Simulation summary

Ca1 O2 Zn1 (space group P-4m2), +1.5% (001) biaxial strain by MACE-MPA-0+D3(BJ) (machine-learned potential) → strain energy Es 3.050 meV per atom, direction-averaged in-plane stress σip (positive for tension) 3.012 GPa
Ba1 F1 Li1 Te1 (space group P4/nmm), -2.4% (110) biaxial strain by DFT-PBEsol → atomic volume 23.3 A^3/atom
KNbO3 (space group P4mm), +2% uniaxial strain along [100], other dimensions held by HSE06@PBE → calculated band gap 3.42 eV
Ni2Cu3Al5 (space group P4/mmm), +4.5% shear strain between [001] and [100] by DFT-r2SCAN → near-Fermi-level density of states (DOS, window half-width ≈ 0.2 eV) 0.214 states/eV per atom
AuAlO2 (space group R-3m) by DFT-r2SCAN (remark: doubtful) → near-Fermi-level density of states (DOS, window half-width ≈ 0.2 eV) 0.035 states/eV per atom
BaAu4Sb2 (space group R-3m) by MACE-MPA-0 (machine-learned potential) → stiffness matrix element C11 78.76 GPa, stiffness matrix element C12 69.14 GPa, stiffness matrix element C13 34.96 GPa, stiffness matrix element C33 45.72 GPa, stiffness matrix element C44 6.44 GPa
Cd1 Pb1 Sc4 (space group P-6m2) by SevenNet-0 (machine-learned potential) (remark: without LO-TO splitting) → highest optical phonon frequency at Γ 194 cm-1
Al1 As2 Ga1 (space group P-4m2), -1.5% (001) biaxial strain by GFN1-xTB (tight binding) → strain energy Es 2.680 meV per atom, direction-averaged in-plane stress σip (positive for tension) -1.279 GPa
Bi1 Sb1 Se2 Te1 (space group R3m) by r2SCAN+D3(BJ) → stiffness matrix element C33 36.54 GPa, stiffness matrix element C44 19.15 GPa, Poisson's ratio νH in the Hill approximation 0.242
C4 Ta2 Ti1 V1 (space group P2/m), +2% (010) biaxial strain by DFT-PBE → near-Fermi-level density of states (DOS, window half-width ≈ 0.2 eV) 0.399 states/eV per atom, strain energy Es 15.95 meV per atom, direction-averaged in-plane stress σip (positive for tension) 11.91 GPa
Ba1 Ca1 O6 Zr2 (space group Pmm2) by MACE-MPA-0 (machine-learned potential) → enthalpy of formation -3.34 eV per atom
As2 B3 In1 N2 (space group R3m) by PET-OMat-S (machine-learned potential) → enthalpy of formation 0.19 eV per atom
Ca2 Li1 O6 Os1 (space group Fm-3m) by DFT-PBE → enthalpy of formation -1.95 eV per atom
Hg1 Pb1 S2 (space group P-6m2) by rev-vdW-DF2 → enthalpy of formation -0.16 eV per atom
Bi1 Ga1 Li2 O4 (space group P-3m1) by DFT-PBEsol (remark: without LO-TO splitting) → highest optical phonon frequency at Γ 900 cm-1
NdRh3C (space group Pm-3m) by DFT-PBEsol → frequency of the lowest Γ-point optical mode (negative values denote imaginary frequencies) 49.16 cm-1